Simulation summary

With r2SCAN, we obtain for orthorhombic zirconium rhodium arsenide ZrRhAs [Pnma, No. 62] a formation energy of -1.17 eV per atom. Calculations on tetragonal lanthanum iridium silicide LaIrSi [P4/nmm, No. 129] with r2SCAN yield a formation energy of -1.02 eV per atom. With r2SCAN, we obtain for orthorhombic gadolinium lutetium oxide Gd5Lu3O12 [I212121, No. 24] a formation energy of -3.76 eV per atom. With r2SCAN, we obtain for tetragonal La2Ir2AsPO2 [P4mm, No. 99] a formation energy of -2.12 eV per atom. Calculations on monoclinic Sr(N3)Br [P21/m, No. 11] with r2SCAN yield a formation energy of -0.89 eV per atom. With r2SCAN, we obtain for rhombohedral Ca-Pd-Pt compound Ca4Pd2Pt [R-3m, No. 166] a formation energy of -0.69 eV per atom. Calculations on orthorhombic Sr4BiNTe [Cmcm, No. 63] with r²SCAN+rVV10 yield a formation energy of -1.34 eV per atom. With r²SCAN+rVV10, we obtain for orthorhombic barium indium nitride Ba4InN [Cmcm, No. 63] a formation energy of -0.53 eV per atom.